HSE06 with spin–orbit coupling predicts that a Ga0.5625Al0.4375As/GaAs heterostructure, coherently strained to (001)-oriented AlAs0.75P0.25 has a conduction band offset ΔE_c (positive if lower in Ga0.5625Al0.4375As) of -0.294 eV, a valence band offset ΔE_v (positive if lower in GaAs) of -0.253 eV, a calculated energy gap of Ga0.5625Al0.4375As of 1.89 eV and a calculated energy gap of GaAs of 1.34 eV. r2SCAN+rVV10 predicts that P63/mmc AuSn(0001) on Pmn21 Ag3PS4(010) has a smallest cross-interface atomic separation of 2.39 Å and an interface dipole barrier of -0.369 eV.